Calculations on Ru_Mo in a sheet of ordered W0.5Mo0.5O2 (1 out of 6) with r²SCAN (remark: doubtful) yield a calculated largest energy gap near the Fermi level of 0.432 eV.
Calculations on BaSrHf2O6 [Cmmm, no. 65] with PBE (remark: doubtful) yield a harmonic average of the effective mass of holes over crystal directions of 1.348 m₀.
Calculations on α-quartz GeO2(0001) (9.5 Å thick) with HSE06@PBE yield a calculated bandgap energy of 5.42 eV. Experiment gives bulk GeO2 (hexagonal, quartz type, P3121) a band gap of 6.6 eV.
With PBEsol, we obtain for In3AsSb2(11-20) [P-3m1, no. 164] (4.1 Å thick) a mean nearest-neighbour (NN) spacing of 2.711 Å, a distance between the top and bottom atomic planes of the slab of 3.635 Å and a minimum nearest-neighbour distance of 2.647 Å.